[DFT-r2SCAN] Al2O3 (R-3c), cleavage on the (01-11) plane, corundum-type structure, a corrugated cut whose sides interlock by 0.44 Å, with O outermost on both sides: longitudinal elastic stiffness along the plane's normal = 470 GPa
[DD-PBE0 on HSE06 geometries] wurtzite AlN, nearest-neighbor Ca_Al–Zn_Al pair, charge 0, spin 1, about C1 symmetry, nucleus: Al with 4 N at 1.86 to 1.88 Å, 5.32 Å from the atom with the most spin (remark: the isotropic part lacks core polarization): isotropic ²⁷Al hyperfine coupling a = -12.3 MHz, axial ²⁷Al hyperfine coupling b (A∥ = a + 2b) = 0.38 MHz
[r2SCAN ΔSCF] amorphous gallium-zinc oxide (1:1 Ga:Zn), Zn atom (neighbours O at 1.95, 1.95 and 2.04 Å; H at 1.59 Å; nearest metal Zn at 2.98 Å; 1.59 Å from the defect) at interstitial H (charge -1; as H on metal; nearest metals Zn at 1.6 Å, Ga at 2.1 Å, Ga at 2.4 Å, Zn at 3.0 Å and Zn at 3.1 Å) (remark: not checked against measurements; a learned potential made the glass; usually not the lowest form at this charge; without the cell's charged background, about 0.2 eV higher per unit of positive charge): core-level Zn 2p binding-energy shift (relative to its element's mean in the defect-free film) = -0.40 eV
[rev-vdW-DF2] CuI adsorbed on the H-precovered Al-terminated θ-CuAl₂(001) surface (19.2 H atoms/nm²), slab area 1.46 × 10⁻¹⁴ cm² per cell: net Bader charge on the adsorbate = -0.41 e, work function change on adsorption = -0.35 eV, highest harmonic wavenumber of the adsorbate = 166 cm-1
[DD-PBE0 on HSE06 geometries] 4H-SiC, nearest-neighbor As_Si–Be_Si pair, 4H polytype, charge 0, spin 1/2, on the hexagonal site of Si and the quasi-cubic site of Si, about C1 symmetry, nucleus: Si with 4 C at 1.86 to 1.90 Å, 1.86 Å from the atom with the most spin, the 2nd highest in isotropic coupling's size of 3 such: net spin on the atom (in its Voronoi cell) = 0.007 electrons
[r2SCAN+rVV10 on r2SCAN geometries] reconstructed OH-terminated amorphous InGaZnO₄ surface with 3.4 HF/nm² added, recoil ejection of ZnF from the surface, outward-normal kick to the whole ZnF group incl. shared ligands, 3 Zn-O and 1 F-Zn bonds to the surface, Zn 1.29 Å below the highest atom, 1.16 nm² cell, 0 K (remark: not checked against measurements; a learned potential made the glass): frozen-atom removal energy (to take neutral ZnF far away with every atom frozen) = 8.08 eV
[DFT-r2SCAN] amorphous 1:1:4 indium-gallium-zinc oxide, Zn atom (bonded to 5 O; 3.80 Å from the defect) at interstitial H (charge -1; as a hydroxyl; nearest metals Zn at 2.5 Å, Zn at 2.5 Å, Zn at 2.5 Å, Zn at 2.8 Å and Ga at 3.2 Å) (remark: such values missed their lab check; a learned potential made the glass; it may ionize in a larger cell; metals trap two of the electrons, and in HSE06 such forms are almost never as stable as charge +1): quadrupole coupling C_Q of ⁶⁷Zn = 17.6 MHz, field-gradient asymmetry η = 0.39
[r2SCAN-D4/SMD//B3LYP-D4 with no outer waters and a literature proton hydration energy] the aqueous half-reaction [Ti(NH3)(H2O)6]⁴⁺ + e⁻ ⇌ [Ti(NH3)(H2O)5]³⁺ + H2O (remark: the same calculation in ωB97M-V/SMD missed its lab check; the method's mean absolute error on like measurements is 0.26 V): standard reduction potential vs SHE = 1.59 V
[r2SCAN+rVV10] wurtzite Al₀.₆₇Sc₀.₃₃N with 4.17% Ca and 4.17% Hf on the cation sublattice, unstressed, one Al₂₈Sc₁₆Hf₂Ca₂N₄₈ SQS, +P to −P along the lowest unconstrained path located, 48 f.u. switched (remark: not checked against measurements): switching barrier = 55.9 meV per formula unit
[r2SCAN-D4//ωB97X-D3(BJ)] homogeneous gas-phase protolytic reaction between SiH₃N(CH₃)₂ and CH₃C(O)OH producing SiH₃OC(CH₃)(O) and HN(CH₃)₂: reaction enthalpy at 298 K = -34.7 kJ/mol
[LAK on r2SCAN geometries] amorphous 1:2:1 indium-gallium-zinc oxide, Ga atom (with a share of the trapped electrons; neighbours O at 1.93, 1.94, 1.97 and 2.06 Å; nearest metal In at 2.72 Å; 1.79 Å from the defect) at an O vacancy with one H 3.3 Å away (charge -1; as H on metal; the missing O was bonded to 2 Ga and 1 Zn; the metals nearest to the vacant site are In at 1.5 Å, Ga at 1.8 Å, Zn at 2.1 Å, In at 3.2 Å and Ga at 3.3 Å) (remark: such values missed their lab check; a learned potential made the glass; metals trap two of the electrons, and in HSE06 such forms are almost never as stable as charge +1): quadrupole coupling C_Q of ⁷¹Ga = 6.9 MHz, field-gradient asymmetry η = 0.51
[DFT-PBEsol] Mg₂Pd (Fd-3m), r²SCAN geometry: product ρλ of resistivity and mean free path (constant mean free path) = 16.0 ×10⁻¹⁶ Ω m²
[r2SCAN + one-dimensional multiphonon theory with HSE06 coupling] wurtzite GaN (P63mc), Zn on Ga's site next to a vacancy of N, net spin 0 μB at charge +2 and 1 μB at charge +1 (remark: one charge is never the lowest (negative U); such values missed their lab check badly, and real capture can be far faster): direct multiphonon capture cross-section at 300 K (hole capture at charge +1) = 4.5e-19 cm²
[PBEsol ΔSCF on r2SCAN+rVV10 geometries] bare Co(0001), Al atom (in CH3Al; bonded to C, and to 3 Co of the surface) of reacted AlHMe2 (split into CH3Al (on Co), H (on Co) and CH3 (on Co)), coverage 1.19 per nm² (remark: its lab check passed, but had no case like this; its calibration, in a metal, may not carry over; other products may be lower): core-level Al 2p3/2 binding energy (from the Fermi level, calibrated to one measured line) = 72.54 eV
[transition-state theory on HSE06-D3(BJ)//r2SCAN+rVV10] a-SiO₂ slab with a surface OH concentration of 4.1 per nm², reaction (O)2ZrCl2* + H2O → (O)2ZrCl(OH)* + HCl (co-reactant's ligand exchange; following O-H* + ZrCl4 → O-ZrCl3* + HCl and then O-H* + O-ZrCl3* → (O)2ZrCl2* + HCl; the grafted Zr is bonded to two O and one OH of the surface), simulation box cross-sectional area: 1.45 nm2 (remark: r2SCAN+rVV10 missed its lab check on barriers; one patch of a glass that a learned potential made; the products lie above the transition state): log10 of the rate of crossing the barrier in s⁻¹ (from the gas at 1 Torr, per free site, 300 °C) = 2.9, log10 of the rate of crossing the barrier in s⁻¹ (from the gas at 1 Torr, per free site, 400 °C) = 2.7, log10 of the rate constant of crossing the barrier in s⁻¹ (from the adsorbed state, 100 °C) = 0.7, log10 of the rate constant of crossing the barrier in s⁻¹ (from the adsorbed state, 200 °C) = 3.0, log10 of the rate constant of crossing the barrier in s⁻¹ (from the adsorbed state, 300 °C) = 4.5, log10 of the rate constant of crossing the barrier in s⁻¹ (from the adsorbed state, 400 °C) = 5.6
[r2SCAN+rVV10] wurtzite GaN (0001) film sandwiched between short-circuited LaO-terminated LaNiO₃(001) electrodes, 8 cation planes thick, cubic perovskite LaNiO3 strained to fit the film, single domain, at the interface that the polarization points away from (remark: not checked against measurements; an electrode reconstructed; an interface reacted): areal density of contacts from the film's Ga to the electrode's La = 20.5 per nm², shortest length of contacts from the film's Ga to the electrode's La = 3.31 Å, mean length of contacts from the film's Ga to the electrode's La = 3.61 Å